Computed values

1. GaAs, C substituting for As next to Sn substituting for Ga, 0 charge state, C_3v configuration: r²SCAN average distance between the defect C and its 3 neighbouring Ga atoms in a supercell of 64 lattice sites sampled at a single k-point 2.065 angstrom, net spin magnetic moment 0 μ_B